Crystal & Symmetry & Method & Result \\
\hline
BiCu6Pd12 & R-3, rhombohedral & r²SCAN & Pd-4d N(EF) per eV per Pd atom 0.69; Cu-3d N(EF) per eV per Cu atom 0.20; Bi-6s N(EF) per eV per Bi atom 0.17; Bi-6p N(EF) per eV per Bi atom 0.41 \\
CaNi5P2 & Immm, orthorhombic & r²SCAN & Ca-3d N(EF) per eV per Ca atom 0.22; Ni-3d N(EF) per eV per Ni atom 0.71; P-3p N(EF) per eV per P atom 0.41 \\
Pt6InSb & P4/mmm & r²SCAN & Pt-5d N(EF) per eV per Pt atom 0.42; In-5s N(EF) per eV per In atom 0.001; In-5p N(EF) per eV per In atom 0.047; Sb-5s N(EF) per eV per Sb atom 0.002; Sb-5p N(EF) per eV per Sb atom 0.13 \\
NbRu5Sc4 & P4/mmm, tetragonal & r²SCAN & Sc-3d N(EF) per eV per Sc atom 0.37; Nb-4d N(EF) per eV per Nb atom 0.32; Ru-4d N(EF) per eV per Ru atom 0.38 \\
Al12Ba2Pd7 & P-6, hexagonal & r²SCAN & Ba-5d N(EF) per eV per Ba atom 0.50; Pd-4d N(EF) per eV per Pd atom 0.19; Al-3p N(EF) per eV per Al atom 0.47 \\
CaCoIr & Imma, orthorhombic & r²SCAN & Ca-3d N(EF) per eV per Ca atom 0.17; Co-3d N(EF) per eV per Co atom 0.54; Ir-5d N(EF) per eV per Ir atom 0.73 \\
Ac4S3Si & I4/mmm, tetragonal & r2SCAN+rVV10 & Ac-6d N(EF) per eV per Ac atom 0.51; Ac-5f N(EF) per eV per Ac atom 0.095; Si-3p N(EF) per eV per Si atom 0.24; S-3p N(EF) per eV per S atom 0.040 \\
Y2InS & R3m & r2SCAN+rVV10 & Y-4d N(EF) per eV per Y atom 0.75; In-5s N(EF) per eV per In atom 0.031; In-5p N(EF) per eV per In atom 0.33; S-3p N(EF) per eV per S atom 0.037 \\